PET-OMAD-S (machine-learned potential) run on InScAl2N4 [#8] (remark: without LO-TO splitting) finished: highest zone-center phonon frequency = 699 cm⁻¹
PET-MAD-S 1.6 (machine-learned potential) run on fluorite-type cobalt disilicide, -2.25% biaxial (110) strain at constant perpendicular cell length (remark: without LO-TO splitting) finished: highest zone-center phonon frequency = 359 cm⁻¹